First-principles data

Compound; System; Theory; Angle F-C-H [deg]
gaseous CHF2Cl; name: chlorodifluoromethane; ωB97X-D3(BJ); 110
gaseous CHFCl2; name: dichlorofluoromethane; ωB97X-D3(BJ); 109